With DFT-r2SCAN, we obtain for AgMnS2 (space group #194) a reflection dip wavelength λ_dip of 410 nm and a dip reflectance of 26 %.
Calculations on C17H19ClN2Ti (space group #2) with r²SCAN with spin–orbit coupling yield a magnitude of the valence-band spin splitting of 0.00 meV, a valence-band spin-splitting constant of 0.00 eV Å, a spin-orbit-induced spin splitting in the conduction band of 0.00 meV and a spin-splitting parameter α of the conduction band of 0.00 eV Å.
Calculations on Pt2Zn (space group #139) with DFT-r2SCAN yield a reflectance at 450 nm of 54 %, a reflectance at 550 nm of 61 %, a reflectance at 633 nm of 64 % and a reflectance at 650 nm of 64 %.
With DFT-r2SCAN, we obtain for Ba6Cu11F34 (space group #2) an elastic constant C24 of 10.1 GPa, an elastic constant C25 of 3.9 GPa, an elastic constant C26 of -0.6 GPa, an elastic constant C34 of 1.6 GPa, an elastic constant C35 of 10.3 GPa and an elastic constant C36 of 2.9 GPa.